Simulation summary

crystal	case	method	remark	result
aqueous cleavage of the P-O bond of [PH(O)2-OPH(O)2]²⁻ by water	associative reaction in pure water with 3 more waters included explicitly	LC-ωPBE-D3(BJ)/SMD//B3LYP-D4	this method missed its lab check; in ωB97M-V/SMD it lies below a neighboring minimum, so is no barrier from that side; continuum solvation is poor at so high a charge	Gibbs energy of the second transition state relative to the separated reactants (P-O breaks, 25 °C) 96.4 kJ/mol
silicon-terminated MnP-type NiSi(100) with an atomically flat, uncontaminated surface	surface termination: first layer 0.73 Å above second layer ((Si)), primitive in-plane cell	DFT (r2SCAN)	not checked against measurements	fraction of electrons reflected into another band 0.25
InGaZnO4 (amorphous, low density, 4.75 g/cm³)	In atom (bonded to 5 O at 2.04 to 2.24 Å), quenched, defect-free, sample ID 8	r2SCAN with semicore states	such values missed their lab check, which had only other elements; a learned potential made the glass	quadrupole coupling C_Q of ¹¹⁵In -106 MHz
CO adlayer on the N/Ti-terminated TiN(100) surface	slab area 1.07 × 10⁻¹⁴ cm² per cell	RPBE//rev-vdW-DF2	not checked against measurements; a forced packing, past saturation	mean adsorption energy per adsorbate (negative if bound) (12.1 per nm²) -0.07 eV; mean adsorption energy per adsorbate (negative if bound) (13.0 per nm²) 0.10 eV
A-lanthanum oxide	La vacancy neighboring an O vacancy, charge -2, spin 1/2, on the O site with 4 La at a mean 2.39 Å, about Cs symmetry, nucleus: La with 7 O at 2.36 to 2.75 Å, 5.51 Å from the atom with the most spin	hybrid DFT (HSE06)	the isotropic part lacks core polarization	principal ¹³⁹La hyperfine value (smallest in size) 10.6 MHz; principal ¹³⁹La hyperfine value (middle in size) 10.8 MHz; principal ¹³⁹La hyperfine value (largest in size) 11.9 MHz
bare Mo(110) versus amorphous Si3N4 with 4.3 NH2 and 4.3 NH per nm²	initial uptake of MoCl5 after the inhibitor ethanol (100 Pa; a layer with a one-molecule gap in each cell wherever it stays), precursor at 10 Pa	transition-state theory on rev-vdW-DF2//r2SCAN+rVV10 (no better than guessing on published processes)	this method missed its lab check on sticking probabilities; first steps on ideal surfaces, not a film's selectivity; one patch of a glass that a learned potential made; the slab has a lower form; this approach missed its lab check on selectivity; uptake on Mo(110) is rough; uptake on Si3N4 is rough	log10 of the uptake rate on Mo(110) over that on Si3N4 (250 °C) 0.0; log10 of the uptake rate on Mo(110) over that on Si3N4 (400 °C) 0.5
gaseous tBu-amd⁺	rearranged, cation of: the neutral radical of the N,N'-di-tert-butylacetamidinato ligand	ωB97M-V//ωB97X-D3(BJ)	-	ground-state spin multiplicity 1
BiF(H2O)7²⁺ (aq)	snub disphenoid, spin singlet	B3LYP-D4/C-PCM with no outer waters	-	O-H bond length of the most positive H 0.972 Å; zero-point energy 441.9 kJ/mol; coordination number of Bi 8
amorphous In-Ga-Zn oxide (In:Ga:Zn = 2:1:3)	In atom (bonded to 6 O; 2.15 Å from the defect) at an O vacancy (charge +2; the missing O was bonded to 2 In, 1 Ga and 1 Zn; nearest metals In at 2.2 Å, Ga at 2.3 Å, In at 2.3 Å, Zn at 2.9 Å and Zn at 3.4 Å)	LAK on r2SCAN geometries	such values missed their lab check, which had only other elements; a learned potential made the glass; includes a lasting rearrangement of the glass	quadrupole coupling C_Q of ¹¹⁵In 323 MHz
gaseous CrH	name: chromium monohydride	B2GP-PLYP-D3(BJ)//ωB97X-D3(BJ)	not checked against measurements; a ground state's spin is unsure	adiabatic electron affinity 0.37 eV; anion vertical detachment energy 0.39 eV
monolayer H-terminated Si(110) (one H per top Si atom) after uptake of a further 1.6 H atoms per nm²	reaction H(g) → H(surface), periodic surface cell, 1.25 nm² in area	r2SCAN+rVV10	this method missed its lab check on metals; a rebuilt layer, which a real surface needn't reach	mean reaction energy (from zero up to this coverage) -2.13 eV
outward diffusion of H at the Al/Ni-terminated NiAl(110) surface	the most weakly bound atom of an adsorbed layer of 10.0 H atoms/nm² (7 per cell), with the others left on the surface, from its most stable site up to 2.15 Å deep to that on the surface	rev-vdW-DF2	not checked against measurements	overall barrier (without zero-point energy) 0.45 eV; zero-point correction to the barrier -0.01 eV; rate prefactor (300 °C) 8.2e+12 s⁻¹